Calculated properties

Calculations on a random mixed crystal of SnTe0.625S0.375 [Pnma] with r²SCAN+rVV10 yield a mixing energy of 24.1 meV/atom, an interaction parameter of 0.206 eV per shared site, a density of 5.89 g/cm³ and a volume above Vegard's law of 1.6 %.

Calculations on a random mixed crystal of Bi0.65Lu0.35VO4 [I41/a] with r2SCAN yield a mixing energy of 5.2 meV/atom, an interaction parameter of 0.138 eV per shared site, a density of 7.07 g/cm³ and a volume above Vegard's law of 0.0 %.

With r2SCAN, we obtain for a random mixed crystal of LaSc0.875Lu0.125O3 [Pnma] a mixing energy of 3.5 meV/atom, an interaction parameter of 0.158 eV per shared site, a density of 6.11 g/cm³ and a volume above Vegard's law of 0.1 %.

Calculations on a random mixed crystal of Ir0.133Ga0.867As [F-43m] with r2SCAN yield a mixing energy of 64.6 meV/atom, an interaction parameter of 1.118 eV per shared site, a net spin moment of 0.00 μB/atom, a density of 5.93 g/cm³ and a volume above Vegard's law of 0.5 %.

With r2SCAN, we obtain for a random mixed crystal of In1.3Lu0.7Si2O7 [C2/m] a mixing energy of 3.5 meV/atom, an interaction parameter of 0.085 eV per shared site, a density of 5.45 g/cm³ and a volume above Vegard's law of 0.0 %.

Calculations on a random mixed crystal of Mo0.75Ta2.25B2 [P4/mbm] with r2SCAN yield a mixing energy of -29.2 meV/atom, an interaction parameter of -0.260 eV per shared site, a density of 13.57 g/cm³ and a volume above Vegard's law of 0.0 %.

With r2SCAN, we obtain for a random mixed crystal of Ge0.5Sn0.5O2 [P42/mnm] a mixing energy of 43.9 meV/atom, an interaction parameter of 0.527 eV per shared site, a density of 6.63 g/cm³ and a volume above Vegard's law of 0.3 %.

Calculations on a random mixed crystal of Rh0.5Sb1.5Te3 [R-3m] with r²SCAN+rVV10 yield a mixing energy of 4.5 meV/atom, an interaction parameter of 0.060 eV per shared site, a net spin moment of 0.00 μB/atom, a density of 6.72 g/cm³ and a volume above Vegard's law of 1.4 %.

With r2SCAN, we obtain for a random alloy of Ni0.75Nb2.25P [I-4] a mixing energy of 47.9 meV/atom, an interaction parameter of 0.341 eV per shared site, a density of 7.78 g/cm³ and a volume above Vegard's law of 2.2 %.

Calculations on a random mixed crystal of GdNb0.375Ta0.625O4 [C2/c] with r2SCAN yield a mixing energy of 0.3 meV/atom, an interaction parameter of 0.008 eV per shared site, a net spin moment of 0.00 μB/atom, a density of 8.08 g/cm³ and a volume above Vegard's law of -0.1 %.

Calculations on a random mixed crystal of Zr0.75Hf0.25O2 [Pbca] with r2SCAN yield a mixing energy of 0.3 meV/atom, an interaction parameter of 0.005 eV per shared site, a density of 7.14 g/cm³ and a volume above Vegard's law of 0.0 %.

Calculations on a random mixed crystal of Nb1.524Mo0.476C [P-31m] with r2SCAN yield a mixing energy of -26.3 meV/atom, an interaction parameter of -0.218 eV per shared site, a density of 8.11 g/cm³ and a volume above Vegard's law of -0.3 %.